Within binary-encounter-Bethe (BEB) theory on Hartree-Fock orbitals with an ωB97M-V threshold, gaseous VEt3(OH) (name: triethyl(hydroxo)vanadium) (remark: not checked against measurements) is found to have a peak total electron-impact ionisation cross-section of 22.0 Å² and an E(σ_max) for electron-impact ionization of 78 eV.
Within RPBE//r2SCAN+rVV10, the etch step *TiF2 + HCl(g) → *TiF2-Cl + H (on 1 O) (HCl splitting its H-Cl bond) on fluorinated anatase TiO2(101) with 5.2 terminal and 5.2 bridging F per nm² (1.16 nm² supercell) (remark: not checked against measurements) is found to have an activation energy E_a with respect to the adsorbed reactant state of 1.51 eV, a transition state energy E_TS referenced to the free reactants of 1.58 eV, a reverse activation energy of 0.25 eV and an overall E_a (max. rise from any state to a later state) of 1.58 eV.